Calculated properties

With HSE06+D3(BJ), we obtain for C6Al2Cl10N2S4 (P-1) (at 1 GPa) a calculated E_g (direct) of 1.489 eV and a hole eff. mass (directional harmonic avg.) of 3.449 m_e.